Simulation summary

Crystal & Symmetry & Case & Functional & Result \\
\hline
cubic LiLu$_{2}$Pt & Fm$\bar{3}$m, #225 & under uniaxial strain of +1.6% in the [001] direction & DFT (PBEsol) & density of states within about 0.2 eV of the Fermi level 0.706 states/eV per atom; mean Fermi velocity 3.159 10⁵ m/s; energy relative to the unstrained cell 1.425 meV/atom; uniaxial stress, positive in tension 1.575 GPa \\
trigonal ordered HgS$_{0.5}$Se$_{0.5}$ & P3m1, #156 & (0001) plane strained biaxially by +1.2% & MACE-MPA-0 (machine-learned potential) & lowest optical phonon at the zone centre (negative if imaginary) 24.14 cm⁻¹ \\
CrSBr & - & sheet & DFT (PBEsol) & electron affinity 5.28 eV \\
4H-SiC & P63mc & -1.5% biaxial strain in the (0001) plane & r2SCAN meta-GGA & energy relative to the unstrained cell 9.510 meV/atom; mean in-plane stress, positive in tension -9.937 GPa \\